DFT results

| crystal | system | theory | remark | ΔE‡ relative to the adsorbed state [eV] | transition-state energy relative to the separated reactants [eV] | reverse reaction barrier [eV] |
|---|---|---|---|---|---|---|
| amorphous SiO2 with an OH coverage of 4.1 nm⁻² | etch step (*O)2SiF2 + HCl(g) → (*O)SiClF2 + *OH (HCl breaking the Si-O back bond; once the site has reacted with 1 HF), at a site where one Si atom starts bonded to F at 1.57, F at 1.58, O at 1.59, O at 1.61 Å, 1.45 nm² cell | ωB97M-V//r2SCAN+rVV10 | r2SCAN+rVV10 missed its lab check on barriers; one patch of a glass that a learned potential made; one site of one small amorphous model; the surface is metastable, as it has a lower form | 1.45 | 1.07 | 1.06 |